First-principles data

Crystal & Symmetry & Functional & Result & experiment \\
\hline
lithium zirconium oxide Li4Zr3O8 & P2/c, #13 & r²SCAN+rVV10 & mass per unit volume 4.44 g/cc; ΔE vs. competing phases 56 meV/atom; cohesion energy 6.25 eV per atom & - \\
molybdenum oxide Mo13O33 & P1, #1 & r²SCAN+U & mass per unit volume 4.77 g/cc; ΔE vs. competing phases 45 meV/atom & - \\
magnesium oxide MgO & - & r²SCAN & mass per unit volume 3.58 g/cc; ΔE vs. competing phases -1559 meV/atom & density = 3583 kg/m³ (periclase) \\
Sc2Ti2N3 & R-3m & r²SCAN & mass per unit volume 4.57 g/cc; ΔE vs. competing phases 46 meV/atom; cohesion energy 6.37 eV per atom; density of states at the Fermi level 0.38 per eV per atom & - \\
Cd2Sn2Sb3As & C2, #5 & r²SCAN & mass per unit volume 5.64 g/cc; ΔE vs. competing phases 9 meV/atom; cohesion energy 2.50 eV per atom; density of states at the Fermi level 0.00 per eV per atom & - \\
nickel titanium vanadium oxide NiTi4V7O28 & R3, #146 & r²SCAN & mass per unit volume 2.77 g/cc; ΔE vs. competing phases 79 meV/atom; cohesion energy 5.91 eV per atom & - \\
Y-Fe-Al compound YFe5Al7 & Imm2, #44 & r²SCAN & mass per unit volume 4.91 g/cc; ΔE vs. competing phases -4 meV/atom; cohesion energy 4.41 eV per atom; density of states at the Fermi level 0.39 per eV per atom & - \\
Mg-Hf-Fe compound MgHf3Fe8 & R3m, #160 & GGA-PBEsol & mass per unit volume 10.46 g/cc; ΔE vs. competing phases 6 meV/atom; density of states at the Fermi level 0.72 per eV per atom & - \\
Zr-Ni-Bi compound Zr6NiBi2 & P-62m, #189 & r²SCAN & mass per unit volume 8.53 g/cc; ΔE vs. competing phases -55 meV/atom; cohesion energy 5.26 eV per atom; density of states at the Fermi level 0.72 per eV per atom & - \\
YMgAu & P-62m & r²SCAN & mass per unit volume 7.61 g/cc; ΔE vs. competing phases -37 meV/atom; cohesion energy 3.82 eV per atom; density of states at the Fermi level 0.70 per eV per atom & - \\
LiNb2O5 & Cmcm & r²SCAN & mass per unit volume 4.52 g/cc; ΔE vs. competing phases 50 meV/atom; cohesion energy 6.33 eV per atom; density of states at the Fermi level 0.14 per eV per atom & - \\
potassium holmium telluride KHoTe2 & R-3m, #166 & r²SCAN+rVV10 & mass per unit volume 5.53 g/cc; ΔE vs. competing phases -157 meV/atom & - \\
Cu2GeTeS2 & Cc, #9 & r²SCAN & mass per unit volume 5.20 g/cc; ΔE vs. competing phases 22 meV/atom; cohesion energy 3.61 eV per atom & - \\
cerium samarium silicide CeSmSi & I4/mmm, #139 & r²SCAN+rVV10 & mass per unit volume 7.02 g/cc; ΔE vs. competing phases -40 meV/atom; density of states at the Fermi level 0.87 per eV per atom & - \\
vanadium chromium carbide V2Cr2C3 & C2/m, #12 & GGA-PBEsol & mass per unit volume 6.06 g/cc; ΔE vs. competing phases 48 meV/atom; density of states at the Fermi level 0.67 per eV per atom & - \\
RbMo3Te3 & P63/m & r²SCAN+rVV10 & mass per unit volume 6.51 g/cc; ΔE vs. competing phases -75 meV/atom; cohesion energy 4.35 eV per atom & - \\